Computed values

Calculations on LiRbSn₂ (Fd-3m, no. 227) with r2SCAN meta-GGA yield a magnetic moment per atom of 0.0 Bohr magnetons per atom.
Calculations on LaNi₄Sn₂ (I4/mcm, no. 140) with DFT (PBE) yield a cell volume per atom of 17 Å3/atom.